Computed values

r2SCAN gives BPd3Sc (space group Pm-3m) (in the LaPd3B lattice) a near-Fermi-level density of states (DOS, window half-width ≈ 0.2 eV) of 0.719 states/eV per atom, a shear modulus (VRH average) of 10.06 GPa, an E_VRH of 29.02 GPa, a second-order elastic constant C11 of 142.1 GPa, a second-order elastic constant C12 of 54.22 GPa and a second-order elastic constant C44 of 1.14 GPa.
r2SCAN gives HfAu4Ag (space group C2/m) (remark: doubtful: it relaxed to a cell whose proportions differ from the given one's by over 8%) a near-Fermi-level density of states (DOS, window half-width ≈ 0.2 eV) of 0.414 states/eV per atom.
r2SCAN+SOC predicts that HfLa2Pt4Sc2Zr (space group C222) (+4.5% shear deformation between [100] and [001]) has a near-Fermi-level density of states (DOS, window half-width ≈ 0.2 eV) of 0.845 states/eV per atom.
PBEsol predicts that In2LaPt (space group Cmcm) (on the lattice of Mg2LaPt) has a near-Fermi-level density of states (DOS, window half-width ≈ 0.2 eV) of 0.666 states/eV per atom.
optB88-vdW gives MgScPt4Ga2 (space group Amm2) a near-Fermi-level density of states (DOS, window half-width ≈ 0.2 eV) of 0.336 states/eV per atom.
PBEsol gives Ni5Zn (space group Cmmm) (uniaxial strain ∥ [100]: -3%) a near-Fermi-level density of states (DOS, window half-width ≈ 0.2 eV) of 1.271 states/eV per atom, a DOS spin polarization near EF of -55.77 %, a highest spin moment of any atom of 0.431 μ_B, an elastic strain energy of 4.249 meV atom⁻¹ and an applied uniaxial stress (σ > 0 for tension) of -4.045 GPa.
rev-vdW-DF2 gives Ti8W (space group I4/mmm) a near-Fermi-level density of states (DOS, window half-width ≈ 0.2 eV) of 1.927 states/eV per atom.
r2SCAN predicts that FeGeOS (space group P4/nmm) has a near-Fermi-level density of states (DOS, window half-width ≈ 0.2 eV) of 0.301 states/eV per atom, a DOS spin polarization near EF of -67.19 % and a highest spin moment of any atom of 3.536 μ_B.
PBEsol+D3(BJ) predicts that Cu2GeS3 (space group Imm2) (at a pressure of 5 GPa) has a near-Fermi-level density of states (DOS, window half-width ≈ 0.2 eV) of 0.066 states/eV per atom.
PBEsol predicts that CoReS4 (space group Cmmm) has a near-Fermi-level density of states (DOS, window half-width ≈ 0.2 eV) of 0.878 states/eV per atom.
WC gives GaMn2Nb (space group Fm-3m) (in the MoMn2Ga lattice) a near-Fermi-level density of states (DOS, window half-width ≈ 0.2 eV) of 0.875 states/eV per atom, a ⟨vF⟩ of 1.933 10⁵ m/s, a DOS spin polarization near EF of -90.66 % and a highest spin moment of any atom of 1.242 μ_B.
vdW-DF3-opt1 gives Hf2PtS4Te2 (space group P3m1) a near-Fermi-level density of states (DOS, window half-width ≈ 0.2 eV) of 0.246 states/eV per atom.
LDA predicts that NbNi (space group Pm-3m) has a near-Fermi-level density of states (DOS, window half-width ≈ 0.2 eV) of 1.373 states/eV per atom and a ⟨vF⟩ of 3.583 10⁵ m/s.
PBEsol predicts that Ti3Mo2Cu (space group P-3m1) (on the lattice of Ti3Ni2Cu) has a near-Fermi-level density of states (DOS, window half-width ≈ 0.2 eV) of 0.823 states/eV per atom.
HSE06 predicts that SV2Zr (space group Cmcm) (in the ZrTi2S lattice) has a near-Fermi-level density of states (DOS, window half-width ≈ 0.2 eV) of 0.404 states/eV per atom, a shear modulus (VRH average) of 81.67 GPa, an E_VRH of 196.2 GPa, a νH of 0.202, a longitudinal wave velocity of the polycrystalline aggregate of 6.143 km/s and a transverse sound velocity vt of the polycrystalline aggregate of 3.756 km/s.
r2SCAN predicts that L12 AgPt3 (uniaxial strain ∥ [111]: +1.5%) has a near-Fermi-level density of states (DOS, window half-width ≈ 0.2 eV) of 0.894 states/eV per atom, a ⟨vF⟩ of 4.260 10⁵ m/s, an elastic strain energy of 2.293 meV atom⁻¹ and an applied uniaxial stress (σ > 0 for tension) of 3.129 GPa.
WC gives AgAu3Cu3In (space group P-6m2) (at a pressure of 9 GPa) a near-Fermi-level density of states (DOS, window half-width ≈ 0.2 eV) of 0.231 states/eV per atom.
r2SCAN+SOC gives USbBi (space group P4/nmm) (+3.6% biaxial strain in the (100) plane) a near-Fermi-level density of states (DOS, window half-width ≈ 0.2 eV) of 0.693 states/eV per atom, a highest spin moment of any atom of 2.140 μ_B and a maximum absolute local orbital moment of 1.219 μ_B.
PBEsol gives ScHfN (space group P-6m2) (at 2.5 GPa) a near-Fermi-level density of states (DOS, window half-width ≈ 0.2 eV) of 0.368 states/eV per atom.
LDA predicts that Mo2Ni2W (space group I4mm) has a near-Fermi-level density of states (DOS, window half-width ≈ 0.2 eV) of 0.369 states/eV per atom.
r2SCAN+D3(BJ) gives Cl2GeSc2 (space group R-3m) a near-Fermi-level density of states (DOS, window half-width ≈ 0.2 eV) of 0.148 states/eV per atom.
r2SCAN+SOC gives Nb2Se3 (space group P21/m) (ε_biax = +1.2% in the (100) plane) a near-Fermi-level density of states (DOS, window half-width ≈ 0.2 eV) of 0.470 states/eV per atom.
r2SCAN predicts that CuMo2Nb3 (space group P4/mmm) has a near-Fermi-level density of states (DOS, window half-width ≈ 0.2 eV) of 0.843 states/eV per atom, a shear modulus (VRH average) of 57.30 GPa, an E_VRH of 157.0 GPa, a second-order elastic constant C11 of 332.6 GPa, a second-order elastic constant C12 of 161.9 GPa and a second-order elastic constant C13 of 131.9 GPa.
r2SCAN+SOC predicts that GaInNb2Pd4 (space group Pmmm) (+6.75% shear deformation between [001] and [100]) has a near-Fermi-level density of states (DOS, window half-width ≈ 0.2 eV) of 0.614 states/eV per atom.
r2SCAN predicts that Fe2Mn3Ni2Pt (space group R3m) (in the Fe2CoMn3Ni2 lattice) has a near-Fermi-level density of states (DOS, window half-width ≈ 0.2 eV) of 0.757 states/eV per atom, a DOS spin polarization near EF of -55.75 % and a highest spin moment of any atom of 3.607 μ_B.
vdW-DF-C09 predicts that Cu3Ir (space group C2/m) (in the IrNi3 lattice) has a near-Fermi-level density of states (DOS, window half-width ≈ 0.2 eV) of 0.620 states/eV per atom and a ⟨vF⟩ of 4.224 10⁵ m/s.
MS0 predicts that Zr3S4Te2 (space group P3m1) (at 4.5 GPa) has a near-Fermi-level density of states (DOS, window half-width ≈ 0.2 eV) of 0.243 states/eV per atom.
mTASK gives γ''-NbNi3 (uniaxial strain ∥ [001]: +2%) a near-Fermi-level density of states (DOS, window half-width ≈ 0.2 eV) of 0.376 states/eV per atom and a ⟨vF⟩ of 4.438 10⁵ m/s.
SCAN predicts that CaCu2Ge2Sc (space group P-3m1) has a near-Fermi-level density of states (DOS, window half-width ≈ 0.2 eV) of 0.402 states/eV per atom.
WC predicts that AgSn (space group Cmcm) has a near-Fermi-level density of states (DOS, window half-width ≈ 0.2 eV) of 0.376 states/eV per atom and a ⟨vF⟩ of 10.12 10⁵ m/s.
SOGGA gives CuFeIr6 (space group P4/mmm) (uniaxial strain ∥ [110]: -3.6%) a near-Fermi-level density of states (DOS, window half-width ≈ 0.2 eV) of 1.202 states/eV per atom and a highest spin moment of any atom of 0.000 μ_B.
PBEsol gives AgSbSn2 (space group R-3m) (ε_biax = -1.5% in the (0001) plane, all other strains zero) a near-Fermi-level density of states (DOS, window half-width ≈ 0.2 eV) of 0.416 states/eV per atom, a ⟨vF⟩ of 9.729 10⁵ m/s, an elastic strain energy of 4.897 meV atom⁻¹ and a mean in-plane stress (negative in compression) of -2.097 GPa.